* rutile O₂Ti [P4₂/mnm, No. 136], Rh at the Ti position: HSE06 zero-phonon energy for electron capture at a centre of charge 0 2.21 eV, relaxation energy E_rel (electron capture, initial charge 0) 0.72 eV, mean phonon energy of the q → q − 1 electron-capture transition with q = 0 84 meV, lower-bound estimate of the Huang–Rhys parameter S for electron trapping in charge state 0 8.5, classical barrier for nonradiative electron capture in the 0 charge state 0.78 eV, emission peak energy for radiative electron capture in charge state 0 1.49 eV
* zinc-blende SZn [F4̄3m, No. 216], interstitial Au: DD-RSH-CAM (remark: a lower state may be missing; a charge may not be stable; this method missed its lab check on levels) no-phonon line energy for hole trapping by the defect in charge state 0 3.46 eV, relaxation energy for hole capture in charge state 0 0.71 eV, average phonon energy ⟨ħω⟩ for hole trapping at a defect of charge 0 27 meV, classical activation barrier to radiationless hole capture at a centre of charge 0 2.65 eV, emission peak energy for radiative hole capture in charge state 0 2.75 eV, PL band width W(300 K) for hole capture by the 0 state 0.47 eV
* ordered Ga₀.₇₅Al₀.₂₅P [P4̄3m, No. 215], interstitial N, an ordered alloy: HSE06 (remark: a lower state may be missing; this method missed its lab check on levels) no-phonon line energy for hole trapping by the defect in charge state -1 1.26 eV, relaxation energy for hole capture in charge state -1 0.50 eV, average phonon energy ⟨ħω⟩ for hole trapping at a defect of charge -1 51 meV, lower-bound estimate of the Huang–Rhys parameter S for hole trapping in charge state -1 9.7, classical activation barrier to radiationless hole capture at a centre of charge -1 0.29 eV, emission peak energy for radiative hole capture in charge state -1 0.76 eV
* MgZnO2 [Pmc21], Cd on Mg's site, an ordered alloy: DD-RSH-CAM zero-phonon energy for electron capture at a centre of charge +1 4.50 eV, relaxation energy E_rel (electron capture, initial charge +1) 1.26 eV, mean phonon energy of the q → q − 1 electron-capture transition with q = +1 45 meV, lower-bound estimate of the Huang–Rhys parameter S for electron trapping in charge state +1 28.0, classical barrier for nonradiative electron capture in the +1 charge state 2.07 eV, emission peak energy for radiative electron capture in charge state +1 3.23 eV
* Al₇BN₈ [Cm, No. 8], Cd at the B position, an ordered alloy: r2SCAN with HSE06 band edges (remark: this method missed its lab check on levels) zero-phonon energy for electron capture at a centre of charge 0 4.07 eV, relaxation energy E_rel (electron capture, initial charge 0) 0.45 eV, mean phonon energy of the q → q − 1 electron-capture transition with q = 0 84 meV, lower-bound estimate of the Huang–Rhys parameter S for electron trapping in charge state 0 5.3, classical barrier for nonradiative electron capture in the 0 charge state 7.32 eV, spectral width of the emission at room temperature (e⁻ capture, initial q = 0) 0.48 eV
* Mg3CdTe4 [P-43m], F on Te's site, an ordered alloy: r2SCAN+rVV10 with HSE06 band edges (remark: this method missed its lab check on levels) no-phonon line energy for hole trapping by the defect in charge state -1 1.57 eV, relaxation energy for hole capture in charge state -1 0.66 eV, average phonon energy ⟨ħω⟩ for hole trapping at a defect of charge -1 19 meV, lower-bound estimate of the Huang–Rhys parameter S for hole trapping in charge state -1 34.0, classical activation barrier to radiationless hole capture at a centre of charge -1 0.32 eV, PL band width W(300 K) for hole capture by the -1 state 0.44 eV
* ordered AlSb₀.₇₅As₀.₂₅ [P4̄3m, No. 215], Pd at the Al position, an ordered alloy: r2SCAN+rVV10 with HSE06 band edges no-phonon line energy for hole trapping by the defect in charge state -1 0.74 eV
* α-Ga2O3 [R-3c], Co on Ga's site: r2SCAN with HSE06 band edges (remark: this method missed its lab check on levels) zero-phonon energy for electron capture at a centre of charge +1 3.11 eV, relaxation energy E_rel (electron capture, initial charge +1) 0.68 eV, mean phonon energy of the q → q − 1 electron-capture transition with q = +1 70 meV, lower-bound estimate of the Huang–Rhys parameter S for electron trapping in charge state +1 9.8, classical barrier for nonradiative electron capture in the +1 charge state 2.16 eV, spectral width of the emission at room temperature (e⁻ capture, initial q = +1) 0.55 eV
* zinc-blende GaSb [F-43m], Rh on Ga's site: r2SCAN+rVV10 with HSE06 band edges (remark: an unsure finite-size correction; a lower state may be missing) no-phonon line energy for hole trapping by the defect in charge state -1 0.57 eV, relaxation energy for hole capture in charge state -1 0.10 eV, average phonon energy ⟨ħω⟩ for hole trapping at a defect of charge -1 18 meV, lower-bound estimate of the Huang–Rhys parameter S for hole trapping in charge state -1 5.6, classical activation barrier to radiationless hole capture at a centre of charge -1 0.56 eV, PL band width W(300 K) for hole capture by the -1 state 0.17 eV
* 2H-MoS₂, C at the S position: DD-RSH-CAM no-phonon line energy for hole trapping by the defect in charge state -1 0.69 eV, relaxation energy for hole capture in charge state -1 0.09 eV, average phonon energy ⟨ħω⟩ for hole trapping at a defect of charge -1 58 meV, lower-bound estimate of the Huang–Rhys parameter S for hole trapping in charge state -1 1.5, classical activation barrier to radiationless hole capture at a centre of charge -1 1.02 eV, emission peak energy for radiative hole capture in charge state -1 0.60 eV
* ordered Hf₀.₅Zr₀.₅O₂ [P2₁, No. 4], Rh at the Hf position, an ordered alloy: r2SCAN with HSE06 band edges zero-phonon energy for electron capture at a centre of charge 0 3.64 eV, relaxation energy E_rel (electron capture, initial charge 0) 0.84 eV, mean phonon energy of the q → q − 1 electron-capture transition with q = 0 69 meV, lower-bound estimate of the Huang–Rhys parameter S for electron trapping in charge state 0 12.2, classical barrier for nonradiative electron capture in the 0 charge state 2.33 eV, spectral width of the emission at room temperature (e⁻ capture, initial q = 0) 0.61 eV
* Zn2SnO4 [P4122], Ti on Zn's site, on the 4a site with 6 O neighbours at a mean 2.13 Å: r2SCAN with HSE06 band edges + a polaron self-interaction correction (remark: this method missed its lab check on levels) no-phonon line energy for hole trapping by the defect in charge state +1 2.39 eV, relaxation energy for hole capture in charge state +1 0.74 eV, average phonon energy ⟨ħω⟩ for hole trapping at a defect of charge +1 67 meV, lower-bound estimate of the Huang–Rhys parameter S for hole trapping in charge state +1 11.1, classical activation barrier to radiationless hole capture at a centre of charge +1 0.91 eV, PL band width W(300 K) for hole capture by the +1 state 0.57 eV